With PBE, we obtain for BiO6Pb2Ta [Amm2, no. 38] a directional harmonic mean hole mass ⟨1/mh*⟩⁻¹ of 0.586 m0.